DFT results

According to DFT (PBEsol), Cuᵢ× in CuHfTiSb₃ in Pmm2 (24 atoms/cell) has a density of states within about 0.4 eV of the Fermi level of 0.599 states/eV per atom.
According to DFT (PBE), v_O× (site 2 of 4) in VTa₂NbO₈ in Cmm2 (24 atoms/cell) has a density of states within about 0.4 eV of the Fermi level of 0.434 states/eV per atom, a spin polarisation near the Fermi level of 35.59 %, a net spin moment of the cell of 5.927 μB and a largest spin moment on one atom of 2.212 μB.